{"formula": "CH3CH(CH3)OH adsorbed on Ru(0001) precovered with 2.9 tmm per nm²", "case": "1.02 nm² cell, tmm: trimethylenemethane", "xc": "rev-vdW-DF2", "d(C–C) in the adsorbate [Å]": 1.52, "r(C–O) within the adsorbate [Å]": 1.44}